Simulation summary

Ni at the Σ13 (320)[001] symmetric tilt grain boundary in fcc Cu, solute swapped for a Cu atom 1.3 Å from the plane of the boundary, one per 0.69 nm² of boundary area; r2SCAN meta-GGA (remark: this method missed its lab check); segregation energy from a substitutional site in bulk Cu (negative if bound): 0.06 eV